According to r2SCAN, SrLa2O4 (I4/mmm) has a calculated least direct gap of 2.71 eV.
According to r2SCAN+rVV10, Mg2Cr2S5 (#36) has a calculated least direct gap of 0.94 eV.